HSE06 run on wurtzite aluminium nitride, Al-site Ag (Ag_Al), charge 0, spin 1, about C1 symmetry, nucleus: Al with 4 N at 1.88 to 1.90 Å, 4.59 Å from the atom with the most spin (remark: the isotropic part lacks core polarization) finished: principal ²⁷Al hyperfine value (smallest in size) = -6.78 MHz, principal ²⁷Al hyperfine value (middle in size) = -7.60 MHz, principal ²⁷Al hyperfine value (largest in size) = -8.05 MHz